formula  case  functional  remark  C_Q(¹⁷O) [MHz]  EFG asymmetry parameter η
a-InGaZnO4 model prepared by cooling at 3 K/ps  O atom (bonded to 2 Ga and 1 Zn at 1.89 to 2.02 Å), defect-free, quenched sample 3  DFT-r2SCAN  such values missed their lab check; a learned potential made the glass  -1.79  0.54